At the level of a mean-field microkinetic model on rev-vdW-DF2 (worse than guessing on published processes), the Mo(N(CH<sub>3</sub>)<sub>2</sub>)4/purge/Si<sub>3</sub>H<sub>8</sub>/purge thermal ALD process for Mo<sub>5</sub>Si<sub>3</sub> on Mo<sub>5</sub>Si<sub>3</sub>(110) (Si termination) (doses: 10 Pa for 2 s then 100 Pa for 10 s, with 5 s purges) (remark: this model missed its lab check; growth from the precursor alone may be false; the model has no sink for the precursor's carbon, so any that stays limits growth; saturation is unsure, as dense layers rebuild the surface; no growth of Mo5Si3, with solid C favoured; that may be false, as this functional puts deposition too far uphill) shows a net number of Mo atoms deposited per unit area per cycle at 100 °C of 0.00 atoms/nm² and a net number of Si atoms deposited per unit area per cycle at 100 °C of 0.00 atoms/nm². At the level of a mean-field microkinetic model on rev-vdW-DF2 (worse than guessing on published processes), Mo thermal ALD on Mo(111) with MoOCl<sub>4</sub> as the precursor and Si<sub>2</sub>H<sub>6</sub> as the co-reactant (doses: 10 Pa for 2 s then 100 Pa for 10 s, with 5 s purges) (remark: this model missed its lab check; some by-products' volatility is assumed; etching; that may be false, as this functional puts deposition too far uphill) shows a net number of Mo atoms deposited per unit area per cycle at 300 °C of -1.0 atoms/nm² and a net number of Mo atoms deposited per unit area per cycle at 400 °C of -7.0 atoms/nm². According to a mean-field microkinetic model on r2SCAN+rVV10//rev-vdW-DF2 (worse than guessing on published processes), thermal ALD of MoSi2 on Mo/Si-terminated tetragonal MoSi2(110) from MoO2Cl2, then SiH2I2 (doses: 10 Pa for 2 s then 100 Pa for 10 s, with 5 s purges) (remark: this model missed its lab check; some by-products' volatility is assumed; no growth of MoSi2, with solid SiO2 favoured; that may be false, as this functional puts deposition too far uphill; not yet steady) has a net number of Mo atoms deposited per unit area per cycle at 200 °C of 0.00 atoms/nm² and a net number of Si atoms deposited per unit area per cycle at 200 °C of 0.0080 atoms/nm².